| crystal | space group | functional | reflectivity (450 nm) [%] | reflectivity (550 nm) [%] | reflectivity (633 nm) [%] | reflectivity (650 nm) [%] |
|---|---|---|---|---|---|---|
| In3Sb | Pmmm | r²SCAN+rVV10 | 83 | 84 | 84 | 84 |
| MgHf2Pt2 | P4/mbm | DFT-r2SCAN | 48 | 52 | 54 | 54 |
| La4Ni2Ag | Cmcm | DFT-r2SCAN | 49 | 51 | 58 | 58 |
| TiRh2Zn | P4/mmm | DFT-r2SCAN | 62 | 56 | 55 | 55 |
| CrCoIr2 | Pmm2 | DFT-r2SCAN | 64 | 65 | 67 | 67 |
| Ca2AuSn | P4/mmm | DFT-r2SCAN | 49 | 61 | 67 | 68 |
| Ti2RhPt5 | Pbam | DFT-r2SCAN | 69 | 62 | 62 | 62 |
| Ag5Au6Zn | C2/m | DFT-r2SCAN | 39 | 86 | 93 | 93 |